Simulation summary

According to LAK, interstitial O in a stack with an a-SiO2 dielectric, TaN(001) top and bottom electrodes and 4.0 extra O per nm² (separation of 2.0 Å from the electrode's top atomic plane facing interface 1, areal concentration 8.0×10¹³ cm⁻²) (remark: one site in one model) has an electron transfer to the electrode from the defect (QTAIM/Bader), number of electrons of -1.02 and a Q_Bader(O) of -1.44 e. According to LAK, interstitial O in a stack of amorphous HfO2 between TiN(111) electrodes with 5.2 more O per nm² (1.3 Å from the electrode's outer plane at interface 2, 8.6×10¹³ per cm²) (remark: one site in one model; the defect moves or rebonds away from this site; unstable Bader basins) has an electron transfer to the electrode from the defect (QTAIM/Bader), number of electrons of 0.04 and a Q_Bader(O) of -1.43 e. At the hybrid DFT (HSE06) level, Hf-site Al in O-enriched W(110)/m-HfO2(010)/W(110) (+5.6 O/nm²) (distance to the outermost electrode plane 3.0 Å, interface 1, in HfO2 (monoclinic), coordination 6 O, sheet density 9.4×10¹³ cm⁻²) (remark: one site in one model) shows an electron transfer to the electrode from the defect (QTAIM/Bader), number of electrons of -0.43 and a Q_Bader(Al) of 2.59 e. At the hybrid DFT (HSE06) level, Mo on Hf's site in a stack of monoclinic HfO2(010) between Mo(110) electrodes (mixed Mo/O site (1 Mo, 5 O), 2.2 Å from the electrode's outermost plane at interface 1, 9.4×10¹³ cm⁻²) (remark: one site in one model) shows an electron transfer to the electrode from the defect (QTAIM/Bader), number of electrons of -1.06 and a Q_Bader(Mo) of 0.81 e. At the LAK level, N-for-O substitution in the amorphous HfO2 layer of an Pt(111)-electrode stack (mixed Hf/Pt site (2 Hf, 1 Pt), 0.9 Å from the electrode's outermost plane at interface 1, 9.9×10¹³ cm⁻²) (remark: one site in one model; the defect moves or rebonds away from this site; run without spin) shows an electron transfer to the electrode from the defect (QTAIM/Bader), number of electrons of -0.08 and a Q_Bader(N) of -0.97 e. At the hybrid DFT (HSE06) level, substitutional N at the O site in an amorphous SiO2 stack between Ru(0001) electrodes with 1.1 extra O/nm² (amorphous SiO2 region, 4.4 Å away from the last atomic plane of the electrode at interface 1, bonded to 2×Si, 10.5×10¹³ cm⁻²) (remark: one site in one model; includes a false magnetism of the electrode) shows an electron transfer to the electrode from the defect (QTAIM/Bader), number of electrons of -0.55, a shortest bond length of the N atom, to Si of 1.63 Å and a Q_Bader(N) of -2.27 e. At the LAK level, Si_Hf in the TaN(001)/m-HfO2(001)/TaN(001) stack (mixed N/O site (1 N, 6 O), 2.5 Å from the electrode's outermost plane at interface 1, 7.5×10¹³ cm⁻²) (remark: one site in one model) shows an electron transfer to the electrode from the defect (QTAIM/Bader), number of electrons of 0.14 and a Q_Bader(Si) of 3.25 e. At the LAK level, N-for-O substitution in the amorphous Al2O3 layer of an W(110)-electrode stack (mixed Al/W site (1 Al, 3 W), 1.4 Å from the electrode's outermost plane at interface 1, 8.8×10¹³ cm⁻²) (remark: one site in one model; unstable Bader basins) shows an electron transfer to the electrode from the defect (QTAIM/Bader), number of electrons of -0.31 and a Q_Bader(N) of -1.82 e. At the DFT (PBEsol) level, interstitial O in a stack of orthorhombic Hf0.5Zr0.5O2 between TiN(111) electrodes (separation of 1.4 Å from the electrode's top atomic plane facing interface 1, areal concentration 6.3×10¹³ cm⁻²) (remark: one site in one model) shows an electron transfer to the electrode from the defect (QTAIM/Bader), number of electrons of -0.74 and a Q_Bader(O) of -1.39 e. At the hybrid DFT (HSE06) level, interstitial F in a stack of monoclinic ZrO2(010) between TiN(001) electrodes with 5.5 more O per nm² (2.1 Å from the electrode's outer plane at interface 1, 9.2×10¹³ per cm²) (remark: one site in one model) shows an electron transfer to the electrode from the defect (QTAIM/Bader), number of electrons of -0.68 and a Q_Bader(F) of -0.80 e. At the DFT (r2SCAN) level, N on O's site in a stack of amorphous Ta2O5 between TiN(001) electrodes (mixed Ta/Ti site (2 Ta, 1 Ti), 2.1 Å from the electrode's outermost plane at interface 1, 8.6×10¹³ cm⁻²) (remark: one site in one model) shows an electron transfer to the electrode from the defect (QTAIM/Bader), number of electrons of -0.30, a shortest bond length of the N atom, to Ta of 1.92 Å and a Q_Bader(N) of -1.52 e. At the LAK level, a vacancy on an O site in an Mo(110)/a-Al2O3/Mo(110) stack enriched by 6.2 O atoms per square nanometre (mixed Al/Mo site (1 Al, 3 Mo), 1.2 Å from the electrode's outermost plane at interface 1, 8.9×10¹³ cm⁻²) (remark: one site in one model) shows an electron transfer to the electrode from the defect (QTAIM/Bader), number of electrons of 1.07. At the hybrid DFT (HSE06) level, an O vacancy in a stack of orthorhombic Hf0.5Zr0.5O2 between W(001) electrodes (site bound to 1 Hf and 2 Zr in the o-Hf0.5Zr0.5O2 layer, 4.0 Å away from the electrode's terminating plane at interface 2, defect density 7.5 × 10¹³ cm⁻²) (remark: one site in one model; unstable Bader basins) shows an electron transfer to the electrode from the defect (QTAIM/Bader), number of electrons of -0.01. At the DFT (PBEsol) level, interstitial O in a stack with an a-Al2O3 dielectric, TaN(001) top and bottom electrodes and 4.8 extra O per nm² (separation of 1.7 Å from the electrode's top atomic plane facing interface 1, areal concentration 8.0×10¹³ cm⁻²) (remark: one site in one model) shows an electron transfer to the electrode from the defect (QTAIM/Bader), number of electrons of -0.97 and a Q_Bader(O) of -1.30 e. At the hybrid DFT (HSE06) level, F_i in an a-SiO2 stack between TiN(001) electrodes with 1.7 O/nm² in excess (separation of 2.0 Å from the electrode's top atomic plane facing interface 1, areal concentration 8.6×10¹³ cm⁻²) (remark: one site in one model) shows an electron transfer to the electrode from the defect (QTAIM/Bader), number of electrons of -0.73 and a Q_Bader(F) of -0.85 e. According to hybrid DFT (HSE06), interstitial O in a stack of amorphous Al2O3 between Pt(111) electrodes (1.2 Å from the electrode's outer plane at interface 1, 9.9×10¹³ per cm²) (remark: one site in one model; run without spin) has an electron transfer to the electrode from the defect (QTAIM/Bader), number of electrons of -1.02 and a Q_Bader(O) of -1.10 e. At the DFT (PBEsol) level, Si on Hf's site in a stack of amorphous HfO2 and amorphous SiO2 between TiN(001) electrodes with 1.7 more O per nm² (3.4 Å from the electrode's outer plane at interface 1 (with the amorphous HfO2), in the amorphous HfO2, at a site bonded to 1 N + 6 O, 8.6×10¹³ per cm²) (remark: one site in one model) shows an electron transfer to the electrode from the defect (QTAIM/Bader), number of electrons of -0.03 and a Q_Bader(Si) of 3.19 e. At the LAK level, La-for-Al substitution in the amorphous Al2O3 layer of an Ru(0001)-electrode stack (mixed O/Ru site (3 O, 2 Ru), 2.8 Å from the electrode's outermost plane at interface 1, 10.5×10¹³ cm⁻²) (remark: one site in one model; the defect moves or rebonds away from this site; includes another atom's leaving its site) shows an electron transfer to the electrode from the defect (QTAIM/Bader), number of electrons of 0.05 and a Q_Bader(La) of 2.05 e.